r²SCAN+rVV10 run on Fdd2 TiP2S6(100) with an I-4 ZnAl2Se4(100) overlayer finished: work of separation = 0.34 J/m², shortest distance across = 2.30 Å, interface dipole = 0.37 eV
r²SCAN+rVV10 run on LaOCl(001)–Ag(111) interface (remark: this method failed a lab check: a work of adhesion's change between two substrates) finished: work of separation = 0.39 J/m², work of adhesion (at most twice the metal's surface energy) = 0.39 J/m², contact angle = 133 degrees
r²SCAN+rVV10 run on I4/mcm Mo5Si3(101) on P63/mmc C(0001) finished: work of separation = 0.82 J/m², shortest distance across = 2.28 Å, contact potential = -0.02 eV
r²SCAN+rVV10 run on CaO(001)–Cd(0001) interface (remark: this method failed a lab check: a work of adhesion's change between two substrates) finished: work of separation = 0.61 J/m², work of adhesion (at most twice the metal's surface energy) = 0.61 J/m², contact angle = 71 degrees
r²SCAN+rVV10 run on P63/mmc Sr(0001) on R-3m YOF(0001) (remark: this method failed a lab check: work of separation) finished: work of separation = 0.32 J/m²
r²SCAN+rVV10 run on F-43m InP(110) with a Pa-3 MgTe2(110) overlayer finished: work of separation = 0.77 J/m², shortest distance across = 2.49 Å, interface dipole = -0.12 eV
r²SCAN+rVV10 run on P-6m2 MoP(10-11) with a P6_3/mmc PtSn(10-10) overlayer finished: work of separation = 2.20 J/m², shortest distance across = 2.56 Å, contact potential = 0.08 eV
r²SCAN+rVV10 run on I-42m Cu2HgSiTe4(001) with a F-43m GaSb(100) overlayer finished: work of separation = 1.06 J/m², shortest distance across = 2.51 Å, interface dipole = 0.55 eV
r²SCAN+rVV10 run on P4/mmm PdHg(110) with a Pm-3m ScAl3(111) overlayer finished: work of separation = 2.43 J/m², shortest distance across = 2.47 Å, contact potential = -0.11 eV
r²SCAN+rVV10 run on P-6m2 InSe(0001) with an Immm Sr2PdO3(001) overlayer finished: work of separation = 0.37 J/m², shortest distance across = 3.29 Å, interface dipole = -1.25 eV
r²SCAN+rVV10 run on Fm-3m Ir(111) on P4132 Nb3Al2C(110) finished: work of separation = 4.94 J/m², shortest distance across = 2.39 Å, contact potential = 1.61 eV
r²SCAN+rVV10 run on Fm-3m MgS(100) on P4/n SrBr2(001) finished: work of separation = 0.40 J/m², shortest distance across = 2.46 Å, interface dipole = -0.02 eV